{"compound": "chalcopyrite ZnGeP2", "space_group": "I-42d", "method": "BLYP", "highest phonon frequency as q → 0 including the nonanalytic term [cm-1]": 353}
{"compound": "cubic perovskite potassium magnesium trifluoride", "method": "r²SCAN, harmonic", "highest phonon frequency as q → 0 including the nonanalytic term [cm-1]": 567}
{"compound": "tetragonal BiOCl", "space_group": "P4/nmm", "method": "r²SCAN+D4", "highest phonon frequency as q → 0 including the nonanalytic term [cm-1]": 541}
{"compound": "monoclinic GaTe", "space_group": "C2/m", "method": "PBE0", "highest phonon frequency as q → 0 including the nonanalytic term [cm-1]": 286}
{"compound": "rock-salt KCl", "space_group": "Fm-3m", "method": "r²SCAN+rVV10", "highest phonon frequency as q → 0 including the nonanalytic term [cm-1]": 218, "long-wavelength LO phonon frequency ωLO [cm-1]": 218, "expt.": "zone-centre LO phonon = 211 cm⁻¹"}
{"compound": "zinc-blende CdTe", "space_group": "F-43m", "method": "r²SCANh", "highest phonon frequency as q → 0 including the nonanalytic term [cm-1]": 164, "long-wavelength LO phonon frequency ωLO [cm-1]": 164, "expt.": "zone-centre LO phonon = 169 cm⁻¹ (zincblende)"}
{"compound": "monoclinic nickel(II) tungstate (NiWO4)", "space_group": "P2/c", "method": "DFT-PBEsol", "highest phonon frequency as q → 0 including the nonanalytic term [cm-1]": 823}
{"compound": "cubic zinc cobaltite (ZnCo2O4)", "space_group": "Fd-3m", "method": "PBE0", "highest phonon frequency as q → 0 including the nonanalytic term [cm-1]": 751}